Simulation summary

Crystal	Space group	Case	Theory	Result	measured
Hf₂ZrVSi₄	No. 25	-	GGA-PBEsol	density 7.767 g/cm3; mean NN distance 2.596 Å; unit-cell parameter a 3.678 Å; b-axis lattice constant 7.449 Å; lattice constant c 4.772 Å; ⟨d⟩ from the V site to its 12 NNs 2.862 Å	-
Mn₂Fe₃	No. 69	[010] axis strained uniaxially by -2.4%	GGA-PBEsol	magnetic moment per atom 1.56 μ_B/atom	-
SnGe₁₅	No. 156	-	GGA-PBEsol	mean atomic volume 23.6 Å³/atom	-
LiSbTe₂	No. 166	ε_biax = -1% in the (0001) plane	HSE06@PBE	calculated band gap 1.11 eV	-
PtPdSi₂	No. 31	-	PET-OMat-S (machine-learned potential)	mean atomic volume 15.2 Å³/atom	-
Ba₃N	No. 193	[0001] axis strained uniaxially by +1%	GGA-PBE	unit-cell parameter a 7.703 Å; lattice constant c 7.127 Å; density 3.863 g/cm3; mean NN distance 2.744 Å; smallest first-neighbour distance of barium 2.744 Å; d_max from Ba to its first coordination shell 2.744 Å	unstrained Ba3N (P63/mcm): a = 7.642, c = 7.05 Å (293 K)
RuMn₂Pd	No. 123	-	GGA-PBEsol	density of electronic states g(E) within roughly 0.4 eV on either side of the Fermi level 0.624 states/eV per atom; highest spin magnetic moment among all atomic sites 3.321 μB	-
WNbSe4	P-6m2	-	rev-vdW-DF2	density 7.718 g/cm3; mean NN distance 2.576 Å; unit-cell parameter a 3.374 Å; lattice constant c 12.93 Å; ⟨d⟩ from the Nb site to its 6 NNs 2.593 Å	-